Task: estimate the r²SCAN result for La<sub>2</sub>CoRh<sub>2</sub>Ni in C2/m, #12 (uniaxial strain ∥ [010]: -0.8%).
Answer: cell parameter a 8.945 Å, cell length b 5.458 Å, c 5.140 Å, crystallographic density D<sub>x</sub> 9.645 g/cm³, mean distance to the closest neighbouring atom 2.730 Å and shortest Co nearest-neighbour distance 2.570 Å

Task: estimate the HSE06+BSE result for thorium nitride fluoride (ThNF) in R-3m, #166 ((0001) in-plane biaxial strain of +0.75%) (remark: doubtful).
Answer: E<sub>b</sub> (lowest direct exciton) 0.527 eV and RI at 589 nm (incl. excitons) 2.349

Task: estimate the DD-RSH-CAM result for Cu<sub>6</sub>SnWSe<sub>4</sub>S<sub>4</sub> in Imm2, #44 ((010) in-plane biaxial strain of +0.8%).
Answer: computed band gap 1.83 eV

Task: estimate the r2SCANh+SOC result for SrPtTeO<sub>6</sub> in P312, #149.
Answer: computed band gap 3.54 eV

Task: estimate the HSE result for MgAl<sub>4</sub>As<sub>4</sub>Se in R3m, #160.
Answer: ΔH<sub>f</sub> -0.76 eV atom⁻¹

Task: estimate the GGA-PBEsol result for ZrAuAg<sub>2</sub> in I-4m2, #119.
Answer: Debye temperature Θ<sub>D</sub> from the average sound velocity 209.5 K

Task: estimate the r²SCAN result for PtAuAl<sub>4</sub> in P4/mmm, #123 (remark: doubtful: the k-mesh, or the interpolation on it, may be too coarse).
Answer: max. Γ phonon freq. (computed cell) 338.3 cm⁻¹

Task: estimate the evGW0@r2SCAN result for Al<sub>2</sub>Se<sub>5</sub> in I4/m, #87 (uniaxial strain ∥ [100]: +1%).
Answer: computed direct gap E<sub>g</sub>,dir 2.919 eV